{"compound": "a-InGaZnO4 (cooling rate 270 K/ps)", "system": "O atom (bonded to 1 Ga and 3 Zn; 3.07 Å from the defect) at an O vacancy (charge +2; the missing O was bonded to 1 In, 1 Ga and 2 Zn; nearest metals In at 2.2 Å, Ga at 2.4 Å, Zn at 2.4 Å, Zn at 2.5 Å and In at 3.6 Å)", "method": "LAK on r2SCAN geometries", "remark": "such values missed their lab check; a learned potential made the glass; the sign means little, as η is near 1", "¹⁷O quadrupole coupling C_Q (eQV_zz/h) [MHz]": -2.85}